Calculations on bismuth ferrite (R3m) with DFT (PBE) (remark: doubtful: it includes the strain energy of another functional's geometry) yield a structural energy difference relative to the C2/m form of 17.60 meV per atom.